Computed values

## Ag4 Bi1 Sb1 (space group No. 216)
TM results
electronic DOS in a window of about ±0.2 eV centered on the Fermi energy: 0.346 states/eV per atom

## As1 Hf4 N2 S1 (space group No. 187)
PBEsol results
electronic DOS in a window of about ±0.2 eV centered on the Fermi energy: 0.358 states/eV per atom

## Ca2 Ga1 Pd2 Sn3 (space group No. 8)
r²SCAN results
electronic DOS in a window of about ±0.2 eV centered on the Fermi energy: 0.341 states/eV per atom

## Al1 Ti5 (space group No. 65), -0.8% biaxial strain in the (001) plane
v2-sregTM results
remark: doubtful: the average over energy may be far from the value at the Fermi level itself, and can even change the other way
electronic DOS in a window of about ±0.2 eV centered on the Fermi energy: 1.252 states/eV per atom